With WC, we obtain for cubic AlLiK2H6 a cell volume per atom of 11.5 Å^3/atom.

With HSE06 hybrid DFT, we obtain for Cd3ZnO2S2 (C2) an average nearest-neighbor distance around Cd (CN = 2) of 2.219 Å and an average nearest-neighbor distance around Zn (CN = 2) of 1.979 Å.